DFT results

| Compound | Symmetry | System | Functional | Cutoff frequency for 50% of the phonon heat transport [1/cm] | Cutoff frequency for 90% of the phonon heat transport [1/cm] |
|---|---|---|---|---|---|
| wurtzite BeTe | P63mc | at 600 K | DFT-r2SCAN | 93 | 125 |
| ilmenite-type TlSbO3 | - | at T = 600 K | r2SCAN+rVV10 | 99 | 313 |
| Sr4P2Te | Fd-3m | at 300 K | r2SCAN+rVV10 | 30 | 92 |
| Ba2HoRuO6 | Fm-3m | at T = 600 K | DFT-r2SCAN | 78 | 201 |
| La2WO6 | P212121 | at T = 600 K | DFT-r2SCAN | 41 | 117 |
| AgGaGeS4 | I-4 | at 600 K | DFT-r2SCAN | 30 | 95 |
| CaNb2O6 | C2/m | at 300 K | DFT-r2SCAN | 75 | 316 |
| PtIn8O8 | Fm-3m | at T = 300 K | DFT-r2SCAN | 44 | 107 |
| inverse spinel CuGa2O4 | Imma | at T = 300 K | DFT-r2SCAN | 72 | 187 |
| CaMg2MnS4 | I4/mmm | at T = 300 K | DFT-r2SCAN | 90 | 251 |
| CoTeO4 | P21/c | at T = 300 K | r2SCAN+U | 90 | 197 |
| LaAl3(BO3)4 | R32 | at T = 600 K | DFT-r2SCAN | 111 | 319 |
| RbGdSe2 | R-3m | at 600 K | r2SCAN+rVV10 | 52 | 104 |
| SrSnTeO6 | P312 | at T = 300 K | DFT-r2SCAN | 70 | 167 |
| YAl2N3 | Cmc21 | at T = 600 K | DFT-r2SCAN | 78 | 388 |
| NiSbAsO6 | P-31c | at T = 300 K | r2SCAN+U | 79 | 219 |